At the HSE06 level, W2ZnS4 in Fd-3m, cubic shows a longitudinal wave velocity of the polycrystalline aggregate of 4.801 km s⁻¹, a transverse acoustic velocity vT in polycrystalline form of 2.177 km s⁻¹ and an elastic Debye temperature θD of 279.8 K. At the PBEsol level, PtGeTe in Pmn21, orthorhombic shows a longitudinal wave velocity of the polycrystalline aggregate of 4.300 km s⁻¹, a transverse acoustic velocity vT in polycrystalline form of 2.301 km s⁻¹ and an elastic Debye temperature θD of 276.2 K. At the PBEsol level, FePt2In in P4/mmm, tetragonal (remark: not the ground state) shows a longitudinal wave velocity of the polycrystalline aggregate of 4.194 km s⁻¹, a transverse acoustic velocity vT in polycrystalline form of 1.919 km s⁻¹ and an elastic Debye temperature θD of 259.4 K. At the HSE06 level, BaPtAu4 in Cmmm, orthorhombic shows a longitudinal wave velocity of the polycrystalline aggregate of 3.257 km s⁻¹, a transverse acoustic velocity vT in polycrystalline form of 1.629 km s⁻¹ and an elastic Debye temperature θD of 195.4 K. According to SevenNet-0 (machine-learned potential), Gd3ScO in Pm-3m (remark: not the ground state) has a longitudinal wave velocity of the polycrystalline aggregate of 3.524 km s⁻¹, a transverse acoustic velocity vT in polycrystalline form of 1.797 km s⁻¹ and an elastic Debye temperature θD of 208.2 K. According to PBEsol, MgInBi in F-43m, cubic has a longitudinal wave velocity of the polycrystalline aggregate of 2.933 km s⁻¹, a transverse acoustic velocity vT in polycrystalline form of 1.420 km s⁻¹ and an elastic Debye temperature θD of 155.3 K. At the PBEsol level, K4InI4Br in Cm shows a longitudinal wave velocity of the polycrystalline aggregate of 2.515 km s⁻¹, a transverse acoustic velocity vT in polycrystalline form of 1.343 km s⁻¹ and an elastic Debye temperature θD of 129.6 K. According to HSE06, ZrNbAl3Ga in R3m has a longitudinal wave velocity of the polycrystalline aggregate of 6.863 km s⁻¹, a transverse acoustic velocity vT in polycrystalline form of 4.156 km s⁻¹ and an elastic Debye temperature θD of 538.4 K. According to rigid-ion Morse (force field), Ba6GeO8 in Fm-3m, cubic has a longitudinal wave velocity of the polycrystalline aggregate of 4.422 km s⁻¹, a transverse acoustic velocity vT in polycrystalline form of 2.525 km s⁻¹ and an elastic Debye temperature θD of 306.6 K. According to PBEsol, Cs2ScAlTe4 in C2, monoclinic has a longitudinal wave velocity of the polycrystalline aggregate of 2.148 km s⁻¹, a transverse acoustic velocity vT in polycrystalline form of 1.176 km s⁻¹ and an elastic Debye temperature θD of 113.3 K. According to PBEsol, Sr2ZnNi3Si4N2 in C222 has a longitudinal wave velocity of the polycrystalline aggregate of 6.143 km s⁻¹, a transverse acoustic velocity vT in polycrystalline form of 3.249 km s⁻¹ and an elastic Debye temperature θD of 440.6 K. According to PBEsol, Li2MgBr3Cl in Amm2 has a longitudinal wave velocity of the polycrystalline aggregate of 3.549 km s⁻¹, a transverse acoustic velocity vT in polycrystalline form of 2.095 km s⁻¹ and an elastic Debye temperature θD of 246.3 K. At the PBEsol level, PbSiGe4 in Cc, monoclinic shows a longitudinal wave velocity of the polycrystalline aggregate of 4.305 km s⁻¹, a transverse acoustic velocity vT in polycrystalline form of 2.503 km s⁻¹ and an elastic Debye temperature θD of 283.7 K. According to LDA, Sn2Si3Ge3 in Pm, monoclinic has a longitudinal wave velocity of the polycrystalline aggregate of 5.306 km s⁻¹, a transverse acoustic velocity vT in polycrystalline form of 3.167 km s⁻¹ and an elastic Debye temperature θD of 364.2 K. According to PBEsol, In3GaAl2P6 in Pmm2, orthorhombic has a longitudinal wave velocity of the polycrystalline aggregate of 5.663 km s⁻¹, a transverse acoustic velocity vT in polycrystalline form of 3.123 km s⁻¹ and an elastic Debye temperature θD of 365.9 K. At the PBEsol level, KNaLiAsS4 in I-4, tetragonal shows a longitudinal wave velocity of the polycrystalline aggregate of 4.193 km s⁻¹, a transverse acoustic velocity vT in polycrystalline form of 2.253 km s⁻¹ and an elastic Debye temperature θD of 262.1 K. According to PET-OMAD-S (machine-learned potential), ZrSi (zirconium monosilicide) in Fm-3m, cubic has a longitudinal wave velocity of the polycrystalline aggregate of 5.751 km s⁻¹, a transverse acoustic velocity vT in polycrystalline form of 2.809 km s⁻¹ and an elastic Debye temperature θD of 352.1 K. According to PBEsol, MoIrGe in Imma, orthorhombic has a longitudinal wave velocity of the polycrystalline aggregate of 5.132 km s⁻¹, a transverse acoustic velocity vT in polycrystalline form of 2.447 km s⁻¹ and an elastic Debye temperature θD of 334.8 K. At the PBEsol level, Mg2Si2PSbAs2 in C2 shows a longitudinal wave velocity of the polycrystalline aggregate of 5.165 km s⁻¹, a transverse acoustic velocity vT in polycrystalline form of 2.675 km s⁻¹ and an elastic Debye temperature θD of 308.9 K. According to PBEsol, In3Ga3Sb2As2P2 in Cm, monoclinic has a longitudinal wave velocity of the polycrystalline aggregate of 4.320 km s⁻¹, a transverse acoustic velocity vT in polycrystalline form of 2.406 km s⁻¹ and an elastic Debye temperature θD of 268.5 K. According to MACE-MPA-0 (machine-learned potential), ScZrRuRh in F-43m has a longitudinal wave velocity of the polycrystalline aggregate of 5.450 km s⁻¹, a transverse acoustic velocity vT in polycrystalline form of 2.814 km s⁻¹ and an elastic Debye temperature θD of 363.6 K. At the PBEsol level, Cs4Pt2S2TeSe in Cm shows a longitudinal wave velocity of the polycrystalline aggregate of 2.700 km s⁻¹, a transverse acoustic velocity vT in polycrystalline form of 1.377 km s⁻¹ and an elastic Debye temperature θD of 146.1 K. According to PBEsol, BaMgIn2 in Fm-3m has a longitudinal wave velocity of the polycrystalline aggregate of 2.773 km s⁻¹, a transverse acoustic velocity vT in polycrystalline form of 1.050 km s⁻¹ and an elastic Debye temperature θD of 116.0 K. At the PBEsol level, sulvanite-type copper vanadium telluride shows a longitudinal wave velocity of the polycrystalline aggregate of 3.115 km s⁻¹, a transverse acoustic velocity vT in polycrystalline form of 1.786 km s⁻¹ and an elastic Debye temperature θD of 203.6 K. According to r²SCAN, TaNiCo4 in F-43m, cubic (remark: doubtful) has a longitudinal wave velocity of the polycrystalline aggregate of 5.391 km s⁻¹, a transverse acoustic velocity vT in polycrystalline form of 2.704 km s⁻¹ and an elastic Debye temperature θD of 395.5 K. According to r²SCAN, Sc4Te7Se in Cm, monoclinic has a longitudinal wave velocity of the polycrystalline aggregate of 3.860 km s⁻¹, a transverse acoustic velocity vT in polycrystalline form of 2.103 km s⁻¹ and an elastic Debye temperature θD of 233.9 K. According to PBEsol, In6PSb3As2 in C2 has a longitudinal wave velocity of the polycrystalline aggregate of 3.824 km s⁻¹, a transverse acoustic velocity vT in polycrystalline form of 2.065 km s⁻¹ and an elastic Debye temperature θD of 219.1 K. According to PBEsol, Ag2Al2TeSe3 in C2 has a longitudinal wave velocity of the polycrystalline aggregate of 3.971 km s⁻¹, a transverse acoustic velocity vT in polycrystalline form of 1.856 km s⁻¹ and an elastic Debye temperature θD of 211.6 K. At the PBEsol level, MgHgTeSe in Cm shows a longitudinal wave velocity of the polycrystalline aggregate of 3.214 km s⁻¹, a transverse acoustic velocity vT in polycrystalline form of 1.515 km s⁻¹ and an elastic Debye temperature θD of 162.7 K. At the PET-OMAD-S (machine-learned potential) level, LiScCu4 in F-43m, cubic shows a longitudinal wave velocity of the polycrystalline aggregate of 5.047 km s⁻¹, a transverse acoustic velocity vT in polycrystalline form of 2.664 km s⁻¹ and an elastic Debye temperature θD of 371.4 K. According to PET-OMat-S (machine-learned potential), half-Heusler TiRhSb has a longitudinal wave velocity of the polycrystalline aggregate of 5.258 km s⁻¹, a transverse acoustic velocity vT in polycrystalline form of 2.532 km s⁻¹ and an elastic Debye temperature θD of 315.6 K. At the r²SCAN level, InN (indium nitride) in F-43m, cubic shows a longitudinal wave velocity of the polycrystalline aggregate of 5.588 km s⁻¹, a transverse acoustic velocity vT in polycrystalline form of 2.849 km s⁻¹ and an elastic Debye temperature θD of 379.8 K. In experiments on InN (wurtzite, P63mc), the Debye temperature is 660 K (calorimetric, calorimetry).